Formula; Space group; Method; Calculated least direct gap [eV]; Calculated band gap with spin-orbit coupling [eV]
triclinic ordered FeTe0.75Se0.25; P1; HSE06; 1.50; 1.49
monoclinic Ca1 Ga2 O6 Si1; C2/c; HSE06; 5.13; 4.95